First-principles data

r2SCAN on HSE06 geometries predicts that La-site Co (Co$_{\mathrm{La}}$) in hexagonal lanthanum oxide (charge -1, spin 3/2, about C3v symmetry, nucleus: La with 8 O at 2.35 to 3.24 Å, 5.32 Å from the atom with the most spin) has a spin density integrated over the atom's Voronoi cell of 0.003 electrons.

r2SCAN meta-GGA predicts that vacancy-mediated migration of Hf in NbSi$_{2}$ (niobium disilicide) (P6$_{2}$22) (substituting for Nb, as a complex with a vacant Nb site) (remark: not checked against measurements) has an E$_{b}$(solute–vacancy), with E$_{b}$ > 0 for attraction of 0.13 eV.

DFT (PBEsol) predicts that the band of the O-H stretch of hydrogen-bonded OH bonded to Si (the lower in wavenumber of 2 such; one mode per cell) at the reacting site after the step Hf-O-H* + GaMe3 → Hf-O-GaMe2* + CH4 (earlier: HfCl4 binds at O-H and loses Cl as HCl, then H2O replaces the grafted group's Cl with OH, releasing HCl (three times)) on α-cristobalite SiO$_{2}$(101) slab bearing 4.9 single silanols (≡Si-OH) per square nanometer of surface (slab model with a cell area of 1.6 nm²) (remark: such values missed their lab check in r2SCAN+rVV10; the product may have lower forms) has an ω$_{harm}$ of 2812 cm⁻¹.

HSE06 on r2SCAN geometries predicts that Cd-substituted AlAs (F-43m, 3.12% Cd occupancy on the Al site, 6.8×10²⁰ cm⁻³) (periodically repeated neutral dopants, lattice constants fixed at the undoped r2SCAN values, no SOC) (remark: this method missed its lab check) has a Drude effective mass for an equal density of holes in the rigid bands of the undoped host of 0.531 m0 and an unscreened plasma energy of the undoped host in the rigid-band approximation at the same hole concentration of 1.33 eV.

r2SCAN + harmonic transition-state theory gives an added helium atom in amorphous Ta$_{4}$N$_{5}$ (average over structural realizations, tunnelling omitted) (remark: not checked against measurements; a cell of the glass isn't fully settled; the settled glass's own saddles weren't calculated, which makes the barrier unsure; for H in metallic glasses such barriers are mostly above the measured ones; a learned potential made the glass; may be off by several orders of magnitude) a log₁₀[D(25 °C)/(m²/s)] of -55.8, a log₁₀[D(100 °C)/(m²/s)] of -45.9 and a log₁₀[D(400 °C)/(m²/s)] of -28.4.

HISS predicts that near-interface V_Al, SiO$_{2}$ on the polar faces of Al$_{0.25}$Ga$_{0.75}$N (3.9 Å into the Al0.25Ga0.75N from interface 2, the N face, (000-1), of Al0.25Ga0.75N against SiO2, at a site bonded to 4 N, Fermi level at the VBM of Al0.25Ga0.75N, against fcc Al) (remark: one site in one model; not converged with the cell's size; an unsure charge correction; a hybrid's energy for a metal is a doubtful reference; not checked against measurements) has a ΔE$_{f}$, charge state -3 of 16.55 eV.

r2SCAN meta-GGA gives yttrium- and niobium-codoped HfO$_{2}$, space group Pbcn (No. 60), cation-site fractions 6.25% Y and 6.25% Nb (epitaxially strained to the (001) plane of the polar phase at 0% biaxial strain, in its own lowest-energy orientation, single Hf$_{28}$Y$_{2}$Nb$_{2}$O$_{64}$ SQS) (remark: not checked against measurements) a min(a$_{pc}$, b$_{pc}$, c$_{pc}$) of 5.043 angstrom, an intermediate-length cell edge in the pseudocubic setting of 5.257 angstrom and a longest cell edge in the pseudocubic setting of 5.647 angstrom.

RPBE gives Bi_6 adsorbed on the (2×1) O/W(110) surface with 0.50 ML O in triply coordinated sites (lowest-lying isomer found, unreacted with the support) (remark: the same calculation in r2SCAN+rVV10 missed its lab check; a larger cell may hold a lower, longer shape; the flat form isn't level) an energy to split into supported clusters of 4 and 2 atoms of -0.10 eV.

r2SCAN meta-GGA predicts that 3C-SiC:Ti (F-43m, [Ti] = 3.0×10²¹ cm⁻³, 6.25% of C sites) (neutral dopant in a 3m configuration, repeated periodically, cell clamped at the dopant-free r2SCAN lattice, SO coupling ignored) (remark: not checked against measurements; the valence band edge is ill-defined) has a theoretical mean energy of the Ti d level in the gap (above the valence band edge) of 1.28 eV, a theoretical bottom of the Ti d level in the gap (above the valence band edge) of 0.800 eV, a theoretical top of the Ti d level in the gap (above the valence band edge) of 1.95 eV, a filling of the Ti d level in the gap of 100 % and a share on Ti of the Ti d level in the gap of 46 %.

harmonic transition-state theory on rev-vdW-DF2 predicts that the reaction RuCl4* → RuCl3* + Cl* on Ru/Si-terminated CsCl-type RuSi(110) with 4.1 N(CH3)2 per nm² preadsorbed (0.97 nm² surface supercell) (remark: this method missed its lab check on clean surfaces' barriers; the surface itself rearranges; the layer rearranges into a higher form than its reference, and a lower one may exist; an adsorbed state may be short-lived; the saddle has no imaginary mode on a rigid slab; may be too fast, as any rise to the separated fragments isn't counted) has a 200 °C forward rate constant, log10(k/s⁻¹) of 8.6, a 300 °C forward rate constant, log10(k/s⁻¹) of 9.4 and a 400 °C forward rate constant, log10(k/s⁻¹) of 10.0.

LAK ΔSCF on r2SCAN geometries predicts that an O atom (bonded to 3 Hf at 2.01 to 2.15 Å; 2.7 Å from the defect's centre; 4.3 Å into the monoclinic HfO2(010) from the electrode's outer plane) at N on O's site (2.1 Å into the monoclinic HfO2(010) from the electrode's outer plane) in a stack of monoclinic HfO2(010) between TiN(001) electrodes with 3.7 more O per nm² (remark: atoms' shifts narrowly missed their lab check; one small model of the interface) has an O 1s BE shift vs. the same atom without the defect of -0.19 eV.

DFT (PBEsol) gives Zn diffusion in bulk fcc Ir (remark: the same calculation in r2SCAN missed its lab check) a migration energy of the substitutional zinc–iridium vacancy complex of 2.56 eV.

r2SCAN+rVV10 predicts that the reaction S-S + H2O → S-OH + H-S of one molecule with one S-S bond in amorphous GeS2 (at one 2.06 Å bond picked for a low transition state, with the attacked S bonded to 1 S and 1 Ge, and the leaving S to 1 S and 1 Ge at an angle of 100° to the bond, before the molecule comes) (remark: a learned potential made the glass) has a net charge on the attacked S by Bader partitioning of -0.32 e and a Bader charge of the leaving sulfur of -0.31 e.

r2SCAN+rVV10 on rev-vdW-DF2 geometries gives an ordered monolayer of the thiol C6HF5S (R-SH → RS* + ½ H2, R = pentafluorophenyl) on bare TiN(100) (3.2 molecules per nm², 2 per cell) (remark: not checked against measurements) a ΔE$_{rxn}$ per molecule (vs uncoated surface + gas, negative if favourable) of -1.93 eV and a substrate work function before coating of 2.79 eV.

r2SCAN ΔSCF on r2SCAN+rVV10 geometries predicts that a C atom (in C5MoO5; bonded to O and Mo; one of 2 alike) of the adsorbed product of the step Mo(CO)6 → Mo(CO)5* + CO* on bare (110)-oriented tantalum surface (at a coverage of 0.81/nm²) (remark: not checked against measurements; the product may have lower forms) has a C 1s core-level shift (work function of the adsorbate-free surface added) with respect to C bound to O and Mo in gaseous molybdenum hexacarbonyl of -2.73 eV, an initial-state part of the C 1s shift (relative to C bonded to O and Mo in gaseous hexacarbonylmolybdenum, after adding the adsorbate-free surface's work function) of -0.20 eV and a final-state (screening) part of the C 1s shift (relative to C bonded to O and Mo in gaseous hexacarbonylmolybdenum, after adding the adsorbate-free surface's work function) of -2.53 eV.

r2SCAN+rVV10//rev-vdW-DF2 predicts that the reaction Ti(N(CH3)2)2Cl2* → Ti(N(CH3)2)2Cl* + Cl* on Al-terminated γ-TiAl(110) precovered with 3.7 N(CH3)2 per nm² (periodic surface cell of 1.37 square nanometres) (remark: the same calculation in rev-vdW-DF2 missed its lab check on clean surfaces' barriers; the energy of spin polarization is rev-vdW-DF2's; the program warned about an electronic state; the layer rearranges into a higher form than its reference, and a lower one may exist; the slab's lower magnetic state isn't used; it binds differently on the clean surface) has an E$_{TS}$(covered) − E$_{TS}$(clean), both relative to the gas phase of 2.40 eV.

optB88-vdW//rev-vdW-DF2 predicts that the reaction CH3C(C)NCCH2* → CH3CC* + CH2CN* on Al/Cu-terminated η2-CuAl(001) (axes b < c < a) (remark: the same calculation in rev-vdW-DF2 missed its lab check) has a transition-state energy relative to the adsorbed reactant of 1.31 eV.

r2SCAN meta-GGA predicts that Al-site Ir (Ir$_{\mathrm{Al}}$) in NbAl$_{3}$ (niobium trialuminide) (I4/mmm) (lowest-energy inequivalent site, rich limits bounded by the elemental phases or spontaneous vacancy formation, competing compounds not considered) (remark: not checked against measurements) has a solution energy of Ir under Nb-rich conditions, relative to bulk Ir of -0.39 eV and a solution energy of Ir under Al-rich conditions, relative to bulk Ir of 0.25 eV.

HSE06 hybrid DFT gives a Si–Si defect pair (Si$_{\mathrm{Hf}}$–Si$_{\mathrm{Hf}}$) in HfSiO$_{4}$ (hafnium silicate) (I4$_{1}$/amd) (charge +2, spin 1, about C1 symmetry, nucleus: O with 1 Si at 1.70 Å and 1 Hf at 2.36 Å, with the most spin) a ¹⁷O isotropic hyperfine coupling constant of -20.2 MHz, an axial component of the ¹⁷O hyperfine tensor, (A∥ − A$_{iso}$)/2 of -65.6 MHz, an electric quadrupole interaction constant eQV_zz/h of O-17 of -14.9 MHz, a η of 0.33, a spin density integrated over the atom's Voronoi cell of 0.897 electrons and a s-orbital spin population in the atom's PAW sphere of 0.012 electrons.

r2SCAN+rVV10 gives SF6 adsorbed on hydroxylated monoclinic HfO2(001), with 7.6 bridging OH per nm² (coverage 0.95 per nm², intact) (remark: not checked against measurements) an E$_{ad}$ (negative values indicate attraction to the surface) of -0.37 eV.

PBEsol (partly with r2SCAN force constants) + T-matrix and Boltzmann transport gives interstitial Al in beta-Ga2O3 (C2/m) (charge +3, no free-carrier scattering, 1e20 defects/cm³) (remark: the same calculation in r2SCAN missed its lab check on dopants that give free carriers; the defect's scattering is probably a little low) an average inverse phonon lifetime due to defects at 1.5 THz of 16 ns⁻¹, an average inverse phonon lifetime due to defects at 2 THz of 120 ns⁻¹, an average inverse phonon lifetime due to defects at 3 THz of 190 ns⁻¹, an average inverse phonon lifetime due to defects at 4 THz of 160 ns⁻¹ and an average inverse phonon lifetime due to defects at 6 THz of 210 ns⁻¹.

r2SCAN on r2SCAN+rVV10 geometries gives a surface O atom (bonded to 2 Zr, and to C of the adsorbate; level with the adsorbate-free surface's top heavy atom) beside intact adsorbed acetone on bare monoclinic ZrO2(-111) (coverage 0.75 per nm²) (remark: a bond of the surface opens) a ground-state QTAIM charge of O of -1.26 e and an atoms-in-molecules (AIM) charge on O with the core vacancy present and its charge counted of -0.76 e.

DFT (PBEsol) gives Sn diffusion along the coincidence interface of Cu(111) with bcc Ta(110) (matched at 14:10 surface cells, rotated by 10.2°, Ta strained by 3.1% and -2.7%) (remark: the same calculation in r2SCAN missed its lab check; an idealized interface; may depend on the cell's width) a migration energy of the Sn–vacancy pair on Cu sites along [$\bar{1}$01] of 1.36 eV and a migration energy of the Sn–vacancy pair on Cu sites along [1$\bar{2}$1] of 1.36 eV.

HSE06 hybrid DFT gives a Li interstitial (Li$_{\mathrm{i}}$) in YAl$_{3}$N$_{4}$ (yttrium aluminum nitride) (Cm) (alloy with ordered site occupancies) a Li–N nearest-neighbour bond length for charge +1 of 2.07 angstrom.